Simulation summary

[PBEsol] Ga₃PSb₂ (Imm2), (010) biaxial strain, ε = -2.4%: atomic volume = 25 A^3/atom
[rigid-ion Morse (force field)] SrCaCo₂O₄ (I4/mmm), (110) biaxial strain, ε = +0.75% (remark: doubtful: it relaxed to a cell whose proportions differ from the given one's by over 8%): atomic volume = 13 A^3/atom
[PET-OMAD-S (machine-learned potential)] Zn₃SeTe₂ (P-3m1): atomic volume = 21 A^3/atom
[PBEsol] Na2YTe2F (Cmmm): atomic volume = 28 A^3/atom
[r2SCAN] Zn4S2SeTe (P3m1): atomic volume = 22 A^3/atom
[SevenNet-l3i5 (machine-learned potential)] K₂OsCl₅Br (I4mm), (001) biaxial strain, ε = -3%: atomic volume = 28 A^3/atom
[MACE-MPA-0 (machine-learned potential)] LaLuSc₂O₆ (R32): atomic volume = 13 A^3/atom
[PBEsol] Co₂NBr (P3m1) (remark: doubtful): atomic volume = 14 A^3/atom